Calculated properties

## initially bare monoclinic HfO2(-111), then modified (O replaced by 2 Cl: 3.1 per nm²), recoil ejection of Hf from the surface, kick along the outward normal to the Hf atom, which has 4 Hf-O and 2 Hf-Cl bonds to the surface and lies 2.33 Å below the highest atom, 1.31 nm² cell at 0 K, one trajectory after a recoil of 21.91 eV, the departing fragment being the kicked atoms with any ligands that hung on them, less any that have broken away
r2SCAN molecular dynamics results
remark: may be off, as the trajectory didn't conserve energy well
kinetic energy of the departing fragment along the normal (at 10.52 fs): 19.88 eV
kinetic energy of the departing fragment along the normal (at 22.73 fs): 15.65 eV
kinetic energy of the departing fragment along the normal (at 36.5 fs): 12.04 eV
kinetic energy of the departing fragment along the normal (at 49.27 fs): 9.34 eV
kinetic energy of the departing fragment along the normal (at 67.8 fs): 6.07 eV
kinetic energy of the departing fragment along the normal (at 89.2 fs): 3.24 eV